Computed values

r²SCAN+rVV10 predicts that Mg<sub>25</sub>Se<sub>27</sub>Sn [Imm2, No. 44] has a shear modulus of 44 GPa and a Young's modulus of 108 GPa.
r2SCAN meta-GGA gives LiS<sub>3</sub>SeYYb<sub>2</sub> [Pnma, No. 62] a magnetization M of 0.0 μ_B/atom.
r2SCAN meta-GGA gives L12 LuPt3 [Pm-3m] a ρ of 18.98 g/cm3, an energy above the lowest-energy combination of other phases of -173 meV atom⁻¹, a cohesive energy per atom of 6.46 eV per atom and a total density of states (TDOS) at E<sub>F</sub> of 0.74 per eV per atom.
r2SCAN meta-GGA predicts that C<sub>12</sub>Y<sub>2</sub>Zr<sub>11</sub> [P-3, No. 147] has a heat of formation of -0.9 eV per atom.
r2SCAN meta-GGA predicts that In<sub>2</sub>N<sub>3</sub>Sc<sub>4</sub> [P-3m1, No. 164] has a volume of 15 Å^3/atom.
r²SCAN+rVV10 predicts that TlF<sub>3</sub>·H<sub>2</sub>O(010) [Cm, No. 8] has a surface energy of 0.5 J/m^2.
r2SCAN meta-GGA gives Ge<sub>5</sub>Hf<sub>3</sub>O<sub>24</sub>Sr<sub>8</sub>(310) [Pm-3m, No. 221] a surface energy of 1.6 J/m^2.
r2SCAN meta-GGA predicts that Au<sub>2</sub>NiPb<sub>6</sub>(10-10) [P-62m, No. 189] (slab: large) has a DFT-r2SCAN adsorption energy of atomic hydrogen of 0.09 eV, a CO adsorption energy (r2SCAN) of -0.67 eV and a r2SCAN adsorption energy of H relative to that of CO of 0.77 eV.
r2SCAN meta-GGA predicts that C<sub>2</sub>Co<sub>3</sub>Fe [Pm, No. 6] has a maximum on-site magnetic moment of 2.21 μ_B, a magnetization of 0.00 T, an abs((N_↑ − N_↓)/(N_↑ + N_↓)) at E<sub>F</sub> of 0.00 % and an energy of the lowest non-ferromagnetic order relative to the ferromagnetic state of -10 meV per magnetic atom.
r2SCAN meta-GGA gives CaMg15Ge16AsN31 [P1] (no spin) a heat of formation of -0.7 eV per atom.
r²SCAN+U predicts that Fe<sub>2</sub>O<sub>5</sub>P [C2/c, No. 15] has a calculated minimum direct band gap of 0.60 eV.
r²SCAN+rVV10 gives interstitial H in PbY4Te3 [I4/mmm] a binding energy (BE) of one additional H atom of -0.18 eV, a V(host + one H atom) − V(host) of 4.7 Å³ and a change in total magnetic moment of the cell on adding one H atom of 0.00 μ_B.
r²SCAN+rVV10 predicts that YSiTe3 [R-3] has a volume of 33 Å^3/atom.
r2SCAN meta-GGA gives GePt<sub>3</sub>Sn<sub>5</sub> [I-4m2, No. 119] a ρ of 10.53 g/cm3, an energy above the lowest-energy combination of other phases of 36 meV atom⁻¹, a cohesive energy per atom of 4.53 eV per atom and a total density of states (TDOS) at E<sub>F</sub> of 0.29 per eV per atom.
r2SCAN meta-GGA gives C<sub>2</sub>Pb<sub>2</sub>Zr<sub>3</sub> [P-3m1, No. 164] a heat of formation of -0.7 eV per atom.
r²SCAN+rVV10 gives Al<sub>3</sub>CuN<sub>5</sub>P(102) [I-42m, No. 121] a surface energy of 3.5 J/m^2.